First-principles data

DFT-PBEsol run on PdNiGeSi in #25, (110) face, t_film = 7.1 Å finished: density of states within about 0.2 eV of the Fermi energy = 0.404 states/eV per atom
r2SCAN+D3(BJ) run on ordered Mo0.5W0.5S2 in #187, neutral missing tungsten atom, supercell size: 24 atoms finished: computed energy of the lowest unoccupied state relative to the highest occupied state = 0.000 eV